dissociation SiHCl3* → SiCl3* + H* on the mixed Ru/Si-terminated RuSi(110) surface (CsCl structure) precovered with 3.1 PF3 per nm², 0.97 nm² cell by optB88-vdW//rev-vdW-DF2 (remark: the same calculation in rev-vdW-DF2 missed its lab check on clean surfaces' barriers; the clean surface's value is doubtful) => change in transition-state energy from the clean surface, with both energies relative to the gas 0.23 eV
adsorbed SiH3N(CH3)2 → adsorbed SiH2N(CH3)2 + adsorbed H on Co/Si-terminated CoSi(100) bearing 0.6 iPr-dad ligands per nm², 1.56 nm² cell, iPr-dad: 1,4-diisopropyl-1,4-diazabutadiene by RPBE//rev-vdW-DF2 (remark: the clean surface's cell may differ in width; the top lies below the separated reactants or products) => change in transition-state energy from the clean surface, with both energies relative to the gas 0.07 eV
Si3H8* → SiH3SiHSiH3* + H* on Si-terminated RhSi(011) (MnP type, b < a < c) with 8.8 Cl nm⁻² preadsorbed, 1.58 nm² cell by optB88-vdW//rev-vdW-DF2 (remark: the same calculation in rev-vdW-DF2 missed its lab check on clean surfaces' barriers; the barrier may be far too high, as the path may not begin at the reactant's lowest pose; the layer rearranges into a higher form than its reference, and a lower one may exist; the barrier may be too low, as DFT didn't follow the whole path; the clean surface was searched harder than the layer) => change in transition-state energy from the clean surface, with both energies relative to the gas 0.31 eV
bond scission in Co(CH2CHCH2)(CO)3* to give Co(CH2CHCH2)(CO)2* and CO* on Si-terminated CoSi2(111) with a pre-existing Co adlayer of 6.1 atoms per nm², 1.49 nm² cell by r²SCAN+rVV10//rev-vdW-DF2 (remark: the same calculation in rev-vdW-DF2 missed its lab check on clean surfaces' barriers; the barrier may be far too high, as the path may not begin at the reactant's lowest pose; may include the slab's own magnetism; it binds differently on the clean surface) => change in transition-state energy from the clean surface, with both energies relative to the gas -1.68 eV
reaction Ru(acac)2(CO)2* → Ru(acac)(CO)2* + acac* on Ru(0001) precovered with 13.2 Al per nm², 1.59 nm² cell, acac: acetylacetonate by r²SCAN+rVV10//rev-vdW-DF2 (remark: the same calculation in rev-vdW-DF2 missed its lab check on clean surfaces' barriers; the surface itself rearranges; the search may have missed a lower arrangement of the layer; it binds differently on the clean surface; the clean surface's value is doubtful) => change in transition-state energy from the clean surface, with both energies relative to the gas -0.12 eV
elementary step IrCl(CO)3* → Ir(CO)3* + Cl* on Zn-covered Ir(111) with 15.5 preadsorbed Zn atoms per nm², 1.03 nm² cell by r²SCAN+rVV10//rev-vdW-DF2 (remark: the same calculation in rev-vdW-DF2 missed its lab check on clean surfaces' barriers; DFT didn't follow the whole path; it binds differently on the clean surface) => change in transition-state energy from the clean surface, with both energies relative to the gas 2.13 eV
the reaction CH3OH* → CH2OH* + H* on Mo(321) precovered with 2.4 (Cp) per nm², 1.67 nm² cell by r²SCAN+rVV10//rev-vdW-DF2 (remark: the same calculation in rev-vdW-DF2 missed its lab check on clean surfaces' barriers; the layer has a lower arrangement that the search missed; the clean surface's cell may differ in width) => change in transition-state energy from the clean surface, with both energies relative to the gas 0.53 eV
reaction Co(CO)3(NO)* → Co(CO)2(NO)* + CO* on Al/Co-terminated CoAl(110) precovered with 3.3 C2H5 per nm², 0.91 nm² cell by optB88-vdW//rev-vdW-DF2 (remark: the same calculation in rev-vdW-DF2 missed its lab check on clean surfaces' barriers; the saddle has no imaginary mode on a rigid slab; the clean surface's value is doubtful; further bonds break past the saddle) => change in transition-state energy from the clean surface, with both energies relative to the gas -0.49 eV
reaction Al(CH3)2Cl* → Al(CH3)Cl* + CH3* on Al-terminated θ-CuAl2(001) precovered with 1.1 iPr-amd per nm², 1.83 nm² cell, iPr-amd: N,N'-diisopropylacetamidinate by rev-vdW-DF2 (remark: this method missed its lab check on clean surfaces' barriers; the clean surface's cell may differ in width) => change in transition-state energy from the clean surface, with both energies relative to the gas 0.10 eV
the reaction CH3* → CH2* + H* on Si-terminated PtSi(011) (axes b < a < c) precovered with 15.8 Si per nm², 1.58 nm² cell by RPBE//rev-vdW-DF2 (remark: the barrier may be too high, as the path starts above the reactants' lowest state; the surface itself rearranges; the search may have missed a lower arrangement of the layer) => change in transition-state energy from the clean surface, with both energies relative to the gas 0.42 eV
reaction Rh(EtCp)(cod)* → Rh(cod)* + (EtCp)* on Rh(211) precovered with 7.9 NH per nm², 1.78 nm² cell, cod: 1,5-cyclooctadiene by r²SCAN+rVV10//rev-vdW-DF2 (remark: the same calculation in rev-vdW-DF2 missed its lab check on clean surfaces' barriers; the clean surface was searched harder than the layer; only an estimate, as no saddle converged; the slab's lower magnetic state isn't used; it binds differently on the clean surface) => change in transition-state energy from the clean surface, with both energies relative to the gas 2.98 eV
SiH3CH3* → CH3* + SiH3* step on Si-terminated tetragonal-phase WSi2(112) at an W pre-coverage of 18.5 nm⁻², 1.24 nm² cell by optB88-vdW//rev-vdW-DF2 (remark: the same calculation in rev-vdW-DF2 missed its lab check on clean surfaces' barriers; the layer is metastable; only an estimate, as no saddle converged; it binds differently on the clean surface; further bonds break past the saddle) => change in transition-state energy from the clean surface, with both energies relative to the gas -3.62 eV
reaction Ni(PF3)* → Ni* + PF3* on Ni-terminated δ-Ni2Si(100) (axes b < a < c) precovered with 8.6 SiCl per nm², 1.05 nm² cell by rev-vdW-DF2 (remark: this method missed its lab check on clean surfaces' barriers; the layer has a lower arrangement that the search missed; the layer rearranges into a higher form than its reference, and a lower one may exist; it binds differently on the clean surface; the clean surface's value is doubtful) => change in transition-state energy from the clean surface, with both energies relative to the gas 1.04 eV
the reaction Ni(CH2CHCH2)2* → Ni(CH2CHCH2)(CH2CHCH)* + H* on Ni/Si-terminated NiSi(111) precovered with 5.2 Cl per nm², 1.16 nm² cell by RPBE//rev-vdW-DF2 (remark: the barrier may be too high, as the path starts above the reactants' lowest state; the layer rearranges into a higher form than its reference, and a lower one may exist; the search may have missed a lower arrangement of the layer; it binds differently on the clean surface) => change in transition-state energy from the clean surface, with both energies relative to the gas 2.44 eV
SiHI2* dissociation into SiI2* and H* on Si-terminated Mo3Si(110) with 5.9 preadsorbed O atoms per nm², 1.35 nm² cell by RPBE//rev-vdW-DF2 => change in transition-state energy from the clean surface, with both energies relative to the gas 0.72 eV
surface reaction Si2H6* + F* ⟶ SiH3SiH2* + HF* over Si-terminated TaSi2(10-12) with 15.7 nm⁻² of preadsorbed F, 1.53 nm² cell by rev-vdW-DF2 (remark: this method missed its lab check on clean surfaces' barriers; the layer has a lower arrangement that the search missed; the surface itself rearranges; the layer rearranges into a lower form than its reference; the search may have missed a lower arrangement of the layer; may include a further rebuilding of the surface; it binds differently on the clean surface) => change in transition-state energy from the clean surface, with both energies relative to the gas 0.88 eV